DFT results

rock-salt InSe (Fm-3m), +0.75% biaxial strain in the (001) plane; optB88-vdW; density of states N(E) averaged over approximately E$_F$ ± 0.2 eV: 0.535 states/eV per atom; average electron speed at the Fermi level: 7.793 10⁵ m/s
TaRu$_3$ (Pm$\bar{3}$m); BLYP; density of states N(E) averaged over approximately E$_F$ ± 0.2 eV: 1.214 states/eV per atom; average electron speed at the Fermi level: 4.577 10⁵ m/s
NbWV$_2$Ge$_2$ (P4mm); DFT (LDA); density of states N(E) averaged over approximately E$_F$ ± 0.2 eV: 0.713 states/eV per atom
HfFeNiSi$_2$ (I$\bar{4}$m2), -0.8% uniaxial strain along [001]; r2SCAN+SOC; density of states N(E) averaged over approximately E$_F$ ± 0.2 eV: 0.492 states/eV per atom; E$_{strain}$: 0.846 meV per atom; applied uniaxial stress (σ > 0 for tension): -2.246 GPa
Ga4N3As (P3m1), +3% biaxial strain in the (10-10) plane, other dimensions held; HSE12; density of states N(E) averaged over approximately E$_F$ ± 0.2 eV: 0.062 states/eV per atom
Ba$_4$Zn (I4/m); vdW-DF3-opt1; density of states N(E) averaged over approximately E$_F$ ± 0.2 eV: 1.244 states/eV per atom
Ca$_3$CuSn$_2$ (P4/mmm); DFT-PBEsol; density of states N(E) averaged over approximately E$_F$ ± 0.2 eV: 0.468 states/eV per atom; shear modulus (VRH average): 24.06 GPa; Hill-averaged Young's modulus: 60.93 GPa; elastic modulus C$_{11}$: 64.76 GPa; elastic modulus C$_{12}$: 31.80 GPa; elastic modulus C$_{13}$: 29.97 GPa
Ti$_2$NbAl$_3$ (P$\bar{6}$m2); vdW-DF3-opt1; density of states N(E) averaged over approximately E$_F$ ± 0.2 eV: 1.110 states/eV per atom
AuAg$_4$ (I4/m), at 2.5 GPa; DFT-r2SCAN; density of states N(E) averaged over approximately E$_F$ ± 0.2 eV: 0.249 states/eV per atom
TaTi$_2$Ru$_3$ (P4/mmm); vdW-DF3-opt1; density of states N(E) averaged over approximately E$_F$ ± 0.2 eV: 0.616 states/eV per atom
NiRhF$_6$ (R$\bar{3}$), +1.2% biaxial strain in the (0001) plane; DFT-PBEsol; density of states N(E) averaged over approximately E$_F$ ± 0.2 eV: 0.754 states/eV per atom; spin polarisation of the electronic states near the Fermi level: -63.46 %; max. atomic spin moment m$_s$: 1.744 μB; E$_{strain}$: 0.476 meV per atom; average of the two in-plane principal stresses (tension taken as positive): 0.593 GPa
Mg$_3$Ir$_2$PdIn$_3$ (P$\bar{6}$2m); DFT (LDA); density of states N(E) averaged over approximately E$_F$ ± 0.2 eV: 0.410 states/eV per atom
Ga$_4$PN$_3$ (R3m); DFT-r2SCAN; density of states N(E) averaged over approximately E$_F$ ± 0.2 eV: 0.049 states/eV per atom
CoGa (P2$_1$3); r2SCAN+rVV10; density of states N(E) averaged over approximately E$_F$ ± 0.2 eV: 0.774 states/eV per atom; spin polarisation of the electronic states near the Fermi level: -54.30 %; max. atomic spin moment m$_s$: 1.108 μB
ZrVB$_4$ (P6/mmm); HSEsol+SOC; density of states N(E) averaged over approximately E$_F$ ± 0.2 eV: 0.250 states/eV per atom
Mo$_4$SnGeC$_2$ (P$\bar{6}$m2); DFT (LDA); density of states N(E) averaged over approximately E$_F$ ± 0.2 eV: 0.573 states/eV per atom
Pt$_2$CuZn (Cmmm); DFT-PBEsol; density of states N(E) averaged over approximately E$_F$ ± 0.2 eV: 0.407 states/eV per atom; average electron speed at the Fermi level: 6.410 10⁵ m/s; shear modulus (VRH average): 69.76 GPa; Hill-averaged Young's modulus: 188.9 GPa; intraband plasma frequency ω$_p$ (isotropic average): 6.420 eV; directionally averaged resistivity–mean free path product: 9.373 10⁻¹⁶ Ω m²
TiPt$_2$ (I4/mmm), on the lattice of HfPt2; LDA (VWN); density of states N(E) averaged over approximately E$_F$ ± 0.2 eV: 0.856 states/eV per atom; average electron speed at the Fermi level: 2.668 10⁵ m/s
Si$_3$Ni$_2$ (I4/mmm); r2SCAN+rVV10; density of states N(E) averaged over approximately E$_F$ ± 0.2 eV: 0.349 states/eV per atom
NiAl$_4$Sn (P4/mmm); DFT-PBEsol; density of states N(E) averaged over approximately E$_F$ ± 0.2 eV: 0.325 states/eV per atom; shear modulus (VRH average): 36.25 GPa; Hill-averaged Young's modulus: 95.31 GPa; elastic modulus C$_{11}$: 161.9 GPa; elastic modulus C$_{12}$: 49.19 GPa; elastic modulus C$_{13}$: 50.57 GPa
CrIr$_3$ (Pm$\bar{3}$m); optB86b-vdW; density of states N(E) averaged over approximately E$_F$ ± 0.2 eV: 0.737 states/eV per atom; average electron speed at the Fermi level: 5.513 10⁵ m/s; spin polarisation of the electronic states near the Fermi level: 41.62 %; max. atomic spin moment m$_s$: 1.666 μB
Ta$_3$Rh (Fm$\bar{3}$m); PBEsol+SOC; density of states N(E) averaged over approximately E$_F$ ± 0.2 eV: 0.547 states/eV per atom
YGe$_3$ (Cmcm), +2% uniaxial strain along [010]; DFT (LDA); density of states N(E) averaged over approximately E$_F$ ± 0.2 eV: 0.308 states/eV per atom
trigonal HfMoO6W (P312, trigonal); DFT-r2SCAN; density of states N(E) averaged over approximately E$_F$ ± 0.2 eV: 0.400 states/eV per atom; spin polarisation of the electronic states near the Fermi level: -99.96 %; max. atomic spin moment m$_s$: 1.556 μB